First-principles data

Within r²SCAN, MnPd12Cu6 in R-3, no. 148 is found to have a magnitude of e²qQ/h at the Cu site of 3.08 MHz and a frequency of the uppermost Cu NQR line of 1.75 MHz.